DFT results

Task: estimate the GGA-PBEsol result for V_Ag× (site 1 of 2) in Ag2Ba4O (space group P21/m) (28-atom supercell, elemental reference states).
Answer: formation energy E_f 0.38 eV

Task: estimate the rSCAN result for a neutral Sn-on-Ge antisite (site 1 of 3) in SnGe (space group P-6m2) (36-atom cell, Ge-rich) (remark: doubtful: it includes the strain energy of another functional's geometry).
Answer: formation energy E_f -0.01 eV

Task: estimate the SCAN+rVV10 result for V_Si× (site 2 of 9) in Sn2Ge5Si9 (space group P1) (32-atom supercell, elemental reference states) (remark: doubtful: it includes the strain energy of another functional's geometry).
Answer: formation energy E_f 2.06 eV

Task: estimate the PET-OMAD-S (machine-learned potential) result for S_Sn× in PtSn3S7Te (space group R3m) (24-atom supercell, elemental reference states).
Answer: formation energy E_f 2.22 eV

Task: estimate the GGA-PBEsol result for Ta_Nb× (next to 10 Co, 2 Cu, 3 Nb and 1 Ta) in Cu2Co6Nb3Ta (space group Cm) (36-atom supercell, elemental reference states).
Answer: formation energy E_f -0.19 eV

Q: What does HSE give for In_i× in Bi5InCa2 (space group I4/mmm) (32-atom supercell, elemental reference states) (remark: doubtful: it includes the strain energy of another functional's geometry)?
A: The formation energy E_f is 1.25 eV.

Task: estimate the HSE result for Ti_Ir× in Ir3Ti2Zr3 (space group P63/mcm) (32-atom supercell, elemental reference states) (remark: doubtful: it includes the strain energy of another functional's geometry).
Answer: formation energy E_f 3.36 eV

Task: estimate the r²SCAN result for a neutral S-on-Sn antisite in VSnS3Te (space group P3m1) (24-atom cell, from the pure elements) (remark: doubtful: it includes the strain energy of another functional's geometry).
Answer: formation energy E_f 3.22 eV

Task: estimate the GGA-PBEsol result for V_F× in IrK2F6 (space group P-3m1) (27-atom supercell, elemental reference states).
Answer: formation energy E_f 3.93 eV

Task: estimate the PET-MAD-S 1.6 (machine-learned potential) result for Sb_As× in In3As2Sb (space group P-3m1) (24-atom supercell, elemental reference states).
Answer: formation energy E_f 0.33 eV

Q: What does HSE give for W_Nb× in W2NbTaC3 (space group R3m) (28-atom supercell, elemental reference states) (remark: doubtful: it includes the strain energy of another functional's geometry)?
A: The formation energy E_f is 1.21 eV.

Q: What does r²SCAN give for Se_i× in Mg5CaSe6 (space group C2/m) (36-atom supercell, elemental reference states)?
A: The formation energy E_f is 2.01 eV.

Task: estimate the HSE result for V_Ga× (site 3 of 3) in Ga5InAs6 (space group P-4m2) (24-atom supercell, elemental reference states) (remark: doubtful: it includes the strain energy of another functional's geometry).
Answer: formation energy E_f 4.11 eV

Task: estimate the r²SCAN result for V_Au× in AuBa2O2Cl (space group R-3m) (42-atom supercell, elemental reference states).
Answer: formation energy E_f 2.15 eV

Q: What does GGA-PBEsol give for V_Hg× (site 2 of 3) in HgCdTe2 (space group Pm) (24-atom supercell, elemental reference states)?
A: The formation energy E_f is 1.68 eV.

Task: estimate the r²SCAN+rVV10 result for a neutral V vacancy (site 1 of 2) in V3Mo5N8 (space group P2/m) (32-atom cell, from the pure elements).
Answer: formation energy E_f 1.82 eV

Q: What does PET-OMAD-S (machine-learned potential) give for Ag_Zn× (next to 11 Zn) in Zn14AgHf (space group Amm2) (32-atom supercell, elemental reference states)?
A: The formation energy E_f is -0.19 eV.

Q: What does vdW-DF3-opt1 give for a neutral Pt interstitial in HfPtGe (space group Pnma) (24-atom cell, from the pure elements) (remark: doubtful: it includes the strain energy of another functional's geometry)?
A: The formation energy E_f is 4.05 eV.

Task: estimate the r²SCAN result for a neutral Si interstitial in Ba2Pt3ZnSi4 (space group P-4m2) (30-atom cell, from the pure elements) (remark: doubtful).
Answer: formation energy E_f 1.26 eV

Q: What does r²SCAN+rVV10 give for V_Se× in W3NbS6Se2 (space group P-6m2) (36-atom supercell, elemental reference states)?
A: The formation energy E_f is 2.17 eV.

Task: estimate the HSE result for V_Hf× in Ni4TiHf2Ge4 (space group Immm) (33-atom supercell, elemental reference states) (remark: doubtful: it includes the strain energy of another functional's geometry).
Answer: formation energy E_f 4.13 eV

Task: estimate the HSE result for a neutral Bi-on-P antisite in Ti2PBi (space group P63/mmc) (32-atom cell, from the pure elements) (remark: doubtful: it includes the strain energy of another functional's geometry).
Answer: formation energy E_f 3.43 eV

Task: estimate the HSE result for V_La× in In3Pt2La3 (space group P-62m) (24-atom supercell, elemental reference states) (remark: doubtful: it includes the strain energy of another functional's geometry).
Answer: formation energy E_f 3.44 eV

Task: estimate the TM result for a neutral Al vacancy (site 2 of 4) in ScHf3Al8 (space group P3m1) (36-atom cell, from the pure elements) (remark: doubtful: it includes the strain energy of another functional's geometry).
Answer: formation energy E_f 2.33 eV

Q: What does r²SCAN give for V_Bi× (site 1 of 2) in BiBaO3 (space group R3) (30-atom supercell, elemental reference states) (remark: doubtful: it includes the strain energy of another functional's geometry)?
A: The formation energy E_f is 6.37 eV.

Task: estimate the DFT-LDA result for V_Sc× in Cr4TaSc (space group F-43m) (24-atom supercell, elemental reference states) (remark: doubtful: it includes the strain energy of another functional's geometry).
Answer: formation energy E_f 5.64 eV

Task: estimate the HSE result for V_Ta× in Mo2WTa (space group P4/mmm) (32-atom supercell, elemental reference states) (remark: doubtful: it includes the strain energy of another functional's geometry).
Answer: formation energy E_f 5.85 eV

Q: What does PET-OMAD-S (machine-learned potential) give for Sn_Si× (site 5 of 7) in Si7GeSn6 (space group Imm2) (28-atom supercell, elemental reference states)?
A: The formation energy E_f is 0.03 eV.

Task: estimate the HSE result for V_Se× (site 4 of 4) in PtSn2S2Se4 (space group P3m1) (36-atom supercell, elemental reference states) (remark: doubtful: it includes the strain energy of another functional's geometry).
Answer: formation energy E_f 1.30 eV

Q: What does DFT-LDA give for a neutral S vacancy (next to 1 Cd and 3 Mg) in Mg3Cd4S4Se3 (space group P1) (28-atom cell, from the pure elements) (remark: doubtful: it includes the strain energy of another functional's geometry)?
A: The formation energy E_f is 4.03 eV.

Q: What does r²SCAN give for Ni_Ge× (next to 6 Ni and 3 Ta) in NiTaGe (space group P-62m) (27-atom supercell, elemental reference states)?
A: The formation energy E_f is 0.06 eV.

Q: What does N12 give for a neutral Ir vacancy in Ta2IrGa3 (space group P63/mmc) (36-atom cell, from the pure elements) (remark: doubtful: it includes the strain energy of another functional's geometry)?
A: The formation energy E_f is 2.17 eV.